Calculated properties

MgZr2Au3 (space group P4/mmm); r2SCAN meta-GGA; E_form -0.6 eV atom⁻¹
fluorite-type PtSn2 (space group Fm-3m); r2SCAN meta-GGA; elastic stiffness coefficient c44 24.45 GPa; polycrystalline Poisson's ratio ν (Hill average) 0.380; polycrystalline longitudinal elastic wave velocity vl 3.674 km s⁻¹; aggregate shear-wave velocity VS 1.619 km s⁻¹; elastic-constant Debye temperature TD 192.0 K
BaAg2Si2 (space group I4/mmm); PET-OMat-S (machine-learned potential); V/N 22 Å³ per atom
BaSc3Al8 (space group P3m1); DFT-LDA; mean density of states in a window of roughly ±0.4 eV centred on EF 0.610 states/eV per atom